triclinic silver ditungstate(010) in P-1, no. 2, top layer a half-occupied layer of O, then O
functional: DFT (r2SCAN)
outward displacement of the outermost O atoms relative to the slab centre: 0.00 angstrom

PbTeO3 in P41, (110) surface, ending in half a plane of Pb2Te2 over O
functional: DFT (r2SCAN)
outward displacement of the outermost Te atoms relative to the slab centre: -0.43 angstrom
outward displacement of the outermost Pb atoms relative to the slab centre: -0.29 angstrom

orthorhombic BaSrZnAs2(010) in Cmc2_1, no. 36, top layer Ba, then As
functional: r2SCAN+rVV10
outward displacement of the outermost Ba atoms relative to the slab centre: -0.22 angstrom

tetragonal Ti4AlBi2(100) in I4/mcm, no. 140, top layer a half-occupied layer of Bi, then Ti, a half-occupied layer of Bi and Ti
functional: DFT (r2SCAN)
outward displacement of the outermost Bi atoms relative to the slab centre: -0.11 angstrom

monoclinic iron(III) niobate(010) in C2/m, no. 12, top layer FeNbO4, then FeNbO4
functional: r2SCAN+U
outward displacement of the outermost Nb atoms relative to the slab centre: -0.08 angstrom
outward displacement of the outermost Fe atoms relative to the slab centre: -0.07 angstrom

trigonal Ba5Cr5O14(10-10) in P-3m1, no. 164, top layer O (out of Ba2CrO2), then Ba2CrO (out of Ba2CrO2) and O
functional: DFT (r2SCAN)
outward displacement of the outermost O atoms relative to the slab centre: -0.36 angstrom

trigonal V10Si6C(10-11) in P-31m, no. 162, top layer V, then VSi
functional: DFT (r2SCAN)
outward displacement of the outermost V atoms relative to the slab centre: -0.28 angstrom

γ-indium(III) selenide(11-20), top layer Se, then Se and In6Se6
functional: r2SCAN+rVV10
outward displacement of the outermost Se atoms relative to the slab centre: -0.03 angstrom

rhombohedral ordered Sr0.5Ca0.5Se(10-17) in R-3m, no. 166, top layer a half-occupied layer of Sr, then Se
functional: r2SCAN+rVV10
outward displacement of the outermost Sr atoms relative to the slab centre: -0.12 angstrom

monoclinic Y3CoSi3(010) in C2/m, no. 12, top layer Y3CoSi3, then Y3CoSi3
functional: DFT (r2SCAN)
outward displacement of the outermost Si atoms relative to the slab centre: -0.03 angstrom
outward displacement of the outermost Co atoms relative to the slab centre: -0.24 angstrom

hexagonal Sm3FeAlS7(10-10) in P6_3, no. 173, top layer a half-occupied layer of Fe, then 2 S
functional: DFT (r2SCAN)
outward displacement of the outermost Fe atoms relative to the slab centre: -0.67 angstrom

B2 TiCo(110), top layer TiCo, then TiCo
functional: DFT (r2SCAN)
outward displacement of the outermost Co atoms relative to the slab centre: -0.22 angstrom
outward displacement of the outermost Ti atoms relative to the slab centre: 0.05 angstrom

Er4Pt9Al24 in P-1, (100) surface, ending in Al over ErPt3Al7
functional: DFT (r2SCAN)
outward displacement of the outermost Al atoms relative to the slab centre: -0.06 angstrom

monoclinic Hf5N2(100) in C2/c, no. 15, top layer a half-occupied layer of Hf, then Hf and N
functional: DFT (r2SCAN)
outward displacement of the outermost Hf atoms relative to the slab centre: -0.25 angstrom

Pd3Bi in Pmma, (010) surface, ending in half a plane of PdBi over 2 Pd
functional: DFT (r2SCAN)
outward displacement of the outermost Pd atoms relative to the slab centre: -0.30 angstrom
outward displacement of the outermost Bi atoms relative to the slab centre: -0.17 angstrom

cubic Ca3PI3(100) in I4_132, no. 214, top layer Ca, then CaPI3
functional: r2SCAN+rVV10
outward displacement of the outermost Ca atoms relative to the slab centre: -0.19 angstrom